[r2SCAN+rVV10] one Ir atom on free-standing graphene with a six-atom hole (one ring) whose 6 rim atoms each carry one H (remark: this method missed its lab check; a lower state that displaces an atom of the sheet isn't counted): binding energy at the most stable site, relative to the free atom (positive = bound) = 2.04 eV, formation energy at the most stable site, referenced to bulk Ir = 5.55 eV, energy of the most strongly bound site measured from the adatom state on the pristine sheet = -0.85 eV
[rev-vdW-DF2 on r2SCAN+rVV10 geometries] one Mn atom on free-standing monolayer InSe with one Se vacancy in the upper face (remark: the same calculation in r2SCAN+rVV10 missed its lab check): binding energy at the most stable site, relative to the free atom (positive = bound) = 2.92 eV, energy at the penetration transition state, referenced to the free atom = -1.34 eV, energy of the most strongly bound site measured from the adatom state on the pristine sheet = -2.10 eV, energy relative to an adatom on the pristine sheet at the transition state for passing through = -0.51 eV
[r2SCAN+rVV10] isolated scandium atom on a free-standing hexagonal BN monolayer with a single nitrogen vacancy (remark: this method missed its lab check; a lower state that displaces an atom of the sheet isn't counted): binding energy at the most stable site, relative to the free atom (positive = bound) = 2.38 eV, formation energy at the most stable site, referenced to bulk Sc = 1.82 eV, energy of the most strongly bound site measured from the adatom state on the pristine sheet = -1.73 eV
[r2SCAN+rVV10] lone Na atom on a substrate-free h-BN monolayer with a four-atom hole left by taking out one N and its three nearest neighbours (remark: this method missed its lab check): binding energy at the most stable site, relative to the free atom (positive = bound) = 4.61 eV, energy at the penetration transition state, referenced to the free atom = -4.44 eV, formation energy at the most stable site, referenced to bulk Na = -3.48 eV, energy relative to bulk Na at the transition state for passing through = -3.30 eV, energy of the most strongly bound site measured from the adatom state on the pristine sheet = -4.47 eV, energy relative to an adatom on the pristine sheet at the transition state for passing through = -4.30 eV
[RPBE on r2SCAN+rVV10 geometries] one Rh atom on free-standing 1H-MoS2 single layer with one column of S (upper and lower) substituted by O (remark: the same calculation in r2SCAN+rVV10 missed its lab check; a site away from the opening is lower): binding energy at the most stable site, relative to the free atom (positive = bound) = 1.94 eV, energy of the most strongly bound site measured from the adatom state on the pristine sheet = 0.42 eV
[RPBE on rescaled r2SCAN geometries] cubic Cu [Fm-3m, no. 225], substitutional Si-S pair (both on Cu sites), 108-site supercell, 3.09 Å apart, on lattice sites 2.53 Å apart, sharing no host neighbours (remark: the same calculation in r2SCAN missed its lab check on indium's pairs in Cu and Ag): Eb (positive if bound) = -0.024 eV
[HSE06+rVV10 on r2SCAN+rVV10 geometries] one Re atom on substrate-free graphene with a V6 hole (one C6 ring removed) and one F attached to each of its 6 rim atoms (remark: the same calculation in r2SCAN+rVV10 missed its lab check; a second code binds it more weakly; a lower state that displaces an atom of the sheet isn't counted): binding energy at the most stable site, relative to the free atom (positive = bound) = 0.57 eV
[RPBE on rescaled r2SCAN geometries] Al [Fm-3m], Mg-O pair (Mg on Al's site and interstitial O), 108-site supercell, 3.34 Å apart, sharing 2 host neighbours, O beside 4 Al (remark: not checked against measurements; takes r2SCAN's k-mesh correction, which is too large for this functional; may not be converged with the k-mesh): Eb (positive if bound) = -0.006 eV
[r2SCAN+rVV10] lone titanium atom on a free-standing one-layer 1H-MoS2 membrane with one vacant S column (two S atoms missing) (remark: this method missed its lab check): binding energy at the most stable site, relative to the free atom (positive = bound) = 4.83 eV, energy at the penetration transition state, referenced to the free atom = -1.09 eV, formation energy at the most stable site, referenced to bulk Ti = 0.05 eV, energy relative to bulk Ti at the transition state for passing through = 3.78 eV, energy of the most strongly bound site measured from the adatom state on the pristine sheet = -2.39 eV, energy relative to an adatom on the pristine sheet at the transition state for passing through = 1.35 eV
[rev-vdW-DF2 on r2SCAN+rVV10 geometries] single cobalt adatom on suspended monolayer HfS2 (1T polytype) without defects (remark: the same calculation in r2SCAN+rVV10 missed its lab check): binding energy at the most stable site, relative to the free atom (positive = bound) = 3.98 eV, energy at the penetration transition state, referenced to the free atom = -1.74 eV
[rev-vdW-DF2 on r2SCAN+rVV10 geometries] one Al atom on free-standing monolayer 1H-WS2 with two S vacancies, one in each face and as close as they can be (remark: the same calculation in r2SCAN+rVV10 missed its lab check): binding energy at the most stable site, relative to the free atom (positive = bound) = 1.86 eV, energy at the penetration transition state, referenced to the free atom = 1.27 eV, energy of the most strongly bound site measured from the adatom state on the pristine sheet = -0.82 eV, energy relative to an adatom on the pristine sheet at the transition state for passing through = 2.31 eV
[r²SCAN] Mo [Im-3m], Ti-N pair (Ti on Mo's site and interstitial N), 108-site supercell (remark: not checked against measurements; the interaction reaches far, so further shells and periodic images may matter): E_bind for the most energetically favourable geometry found (positive if bound) = 0.610 eV
[RPBE on r2SCAN+rVV10 geometries] one K atom on suspended single-layer 1H-WS2 containing one W vacancy (remark: the same calculation in r2SCAN+rVV10 missed its lab check): binding energy at the most stable site, relative to the free atom (positive = bound) = 2.66 eV, energy at the penetration transition state, referenced to the free atom = 0.58 eV, energy of the most strongly bound site measured from the adatom state on the pristine sheet = -1.91 eV, energy relative to an adatom on the pristine sheet at the transition state for passing through = 1.33 eV
[HSE06+rVV10 on r2SCAN+rVV10 geometries] isolated K atom on free-standing monolayer octahedral (1T) PtSe2 with one Pt site vacant (remark: the same calculation in r2SCAN+rVV10 missed its lab check; a much deeper state that heals the lattice may be missing): binding energy at the most stable site, relative to the free atom (positive = bound) = 2.97 eV, energy of the most strongly bound site measured from the adatom state on the pristine sheet = -1.04 eV
[rev-vdW-DF2 on r2SCAN+rVV10 geometries] free-standing h-BN monolayer with one hexagonal ring removed and its 6 rim atoms each terminated with one H, plus one In adatom (remark: the same calculation in r2SCAN+rVV10 missed its lab check): binding energy at the most stable site, relative to the free atom (positive = bound) = 0.50 eV, energy at the penetration transition state, referenced to the free atom = 0.92 eV, energy of the most strongly bound site measured from the adatom state on the pristine sheet = -0.21 eV, energy relative to an adatom on the pristine sheet at the transition state for passing through = 1.21 eV
[RPBE on r2SCAN+rVV10 geometries] one Bi atom on free-standing pristine monolayer h-BN (remark: the same calculation in r2SCAN+rVV10 missed its lab check): binding energy at the most stable site, relative to the free atom (positive = bound) = -0.12 eV, energy at the penetration transition state, referenced to the free atom = 10.38 eV
[HSE06+rVV10 on r2SCAN+rVV10 geometries] single Fe atom on freestanding 1T-TiS2 monolayer with one S vacancy in the top S layer (remark: the same calculation in r2SCAN+rVV10 missed its lab check): binding energy at the most stable site, relative to the free atom (positive = bound) = 2.92 eV, energy at the penetration transition state, referenced to the free atom = -1.78 eV, energy of the most strongly bound site measured from the adatom state on the pristine sheet = 0.44 eV, energy relative to an adatom on the pristine sheet at the transition state for passing through = 1.58 eV
[HSE06+rVV10 on r2SCAN+rVV10 geometries] one Hf atom on free-standing pristine monolayer 1T-ZrS2 (remark: the same calculation in r2SCAN+rVV10 missed its lab check; may not be converged): binding energy at the most stable site, relative to the free atom (positive = bound) = 5.39 eV, energy at the penetration transition state, referenced to the free atom = -3.18 eV
[r2SCAN+rVV10] free-standing h-BN monolayer with one hexagonal ring removed and its 6 rim atoms each terminated with one H, plus one Ag adatom (remark: this method missed its lab check): binding energy at the most stable site, relative to the free atom (positive = bound) = 0.37 eV, energy at the penetration transition state, referenced to the free atom = 0.50 eV, formation energy at the most stable site, referenced to bulk Ag = 2.79 eV, energy relative to bulk Ag at the transition state for passing through = 3.66 eV, energy of the most strongly bound site measured from the adatom state on the pristine sheet = -0.08 eV, energy relative to an adatom on the pristine sheet at the transition state for passing through = 0.79 eV
[rev-vdW-DF2 on r2SCAN+rVV10 geometries] one Co atom on free-standing pristine graphene, at 6% biaxial tension (remark: the same calculation in r2SCAN+rVV10 missed its lab check): binding energy at the most stable site, relative to the free atom (positive = bound) = 1.77 eV, energy at the penetration transition state, referenced to the free atom = 0.78 eV
[HSE06+rVV10 on r2SCAN+rVV10 geometries] one Co atom on a free-standing h-BN sheet, one layer thick, with a 21.8° grain boundary built from 5-7 dislocation cores with B-B bonds (remark: the same calculation in r2SCAN+rVV10 missed its lab check): binding energy at the most stable site, relative to the free atom (positive = bound) = 0.81 eV, energy at the penetration transition state, referenced to the free atom = 1.44 eV, energy of the most strongly bound site measured from the adatom state on the pristine sheet = -0.54 eV, energy relative to an adatom on the pristine sheet at the transition state for passing through = 1.70 eV
[r2SCAN+rVV10] isolated rhenium atom on a free-standing hexagonal BN monolayer with a single boron vacancy (remark: this method missed its lab check; a second code binds it more weakly): binding energy at the most stable site, relative to the free atom (positive = bound) = 9.07 eV, energy at the penetration transition state, referenced to the free atom = -7.95 eV
[rev-vdW-DF2 on r2SCAN+rVV10 geometries] single Ga adatom on suspended graphene containing a divacancy with its 4 edge atoms alternately replaced by N and O (remark: the same calculation in r2SCAN+rVV10 missed its lab check): binding energy at the most stable site, relative to the free atom (positive = bound) = 2.60 eV, energy at the penetration transition state, referenced to the free atom = -0.46 eV, energy of the most strongly bound site measured from the adatom state on the pristine sheet = -1.58 eV, energy relative to an adatom on the pristine sheet at the transition state for passing through = 0.55 eV
[RPBE on r2SCAN+rVV10 geometries] In (single atom) / free-standing pristine 1L InSe (remark: the same calculation in r2SCAN+rVV10 missed its lab check; may not be converged): binding energy at the most stable site, relative to the free atom (positive = bound) = 0.75 eV, energy at the penetration transition state, referenced to the free atom = 1.37 eV
[r²SCAN] cubic Ir [Fm-3m, no. 225], pair of substitutional titanium (replacing iridium) and interstitial carbon atoms, cell with 108 lattice sites, defect–defect distance 3.39 Å, 3 bridging host atoms, C 6-fold coordinated to Ir (remark: not checked against measurements; the interaction reaches far, so further shells and periodic images may matter): Eb (positive if bound) = 0.147 eV
[r2SCAN+rVV10] one Ga atom on a free-standing 1H-WSe2 sheet missing one complete WSe_6 trigonal prism (remark: this method missed its lab check; the empty opening is metastable): binding energy at the most stable site, relative to the free atom (positive = bound) = 5.58 eV, formation energy at the most stable site, referenced to bulk Ga = -2.55 eV, energy of the most strongly bound site measured from the adatom state on the pristine sheet = -4.73 eV
[RPBE on r2SCAN+rVV10 geometries] Sb (single atom) / free-standing pristine 1L GaSe (remark: the same calculation in r2SCAN+rVV10 missed its lab check): binding energy at the most stable site, relative to the free atom (positive = bound) = -0.09 eV, energy at the penetration transition state, referenced to the free atom = 1.10 eV
[rev-vdW-DF2 on r2SCAN+rVV10 geometries] one Ir atom on free-standing monolayer 1H-MoSe2 with two neighbouring empty Se columns (remark: the same calculation in r2SCAN+rVV10 missed its lab check): binding energy at the most stable site, relative to the free atom (positive = bound) = 6.78 eV, energy at the penetration transition state, referenced to the free atom = -6.37 eV, energy of the most strongly bound site measured from the adatom state on the pristine sheet = -3.62 eV, energy relative to an adatom on the pristine sheet at the transition state for passing through = -3.21 eV
[RPBE on r2SCAN+rVV10 geometries] single Sb adatom on a defect-free, free-standing h-BN monolayer (remark: the same calculation in r2SCAN+rVV10 missed its lab check): binding energy at the most stable site, relative to the free atom (positive = bound) = -0.11 eV, energy at the penetration transition state, referenced to the free atom = 9.32 eV
[RPBE on r2SCAN+rVV10 geometries] one In atom on free-standing monolayer 1H-WSe2 with one Se vacancy in the upper face (remark: the same calculation in r2SCAN+rVV10 missed its lab check): binding energy at the most stable site, relative to the free atom (positive = bound) = 1.44 eV, energy at the penetration transition state, referenced to the free atom = 4.72 eV, energy of the most strongly bound site measured from the adatom state on the pristine sheet = -1.34 eV, energy relative to an adatom on the pristine sheet at the transition state for passing through = 4.82 eV
[HSE06+rVV10 on r2SCAN+rVV10 geometries] one Bi atom on free-standing monolayer 1T-SnS2 with one S vacancy in the upper face (remark: the same calculation in r2SCAN+rVV10 missed its lab check): binding energy at the most stable site, relative to the free atom (positive = bound) = 2.43 eV, energy of the most strongly bound site measured from the adatom state on the pristine sheet = -1.52 eV
[r2SCAN+rVV10] single Ni atom on freestanding 1T-SnS2 monolayer with one S vacancy in the top S layer (remark: this method missed its lab check): binding energy at the most stable site, relative to the free atom (positive = bound) = 5.25 eV, energy at the penetration transition state, referenced to the free atom = -3.03 eV, formation energy at the most stable site, referenced to bulk Ni = -0.40 eV, energy relative to bulk Ni at the transition state for passing through = 1.82 eV, energy of the most strongly bound site measured from the adatom state on the pristine sheet = -0.88 eV, energy relative to an adatom on the pristine sheet at the transition state for passing through = 1.34 eV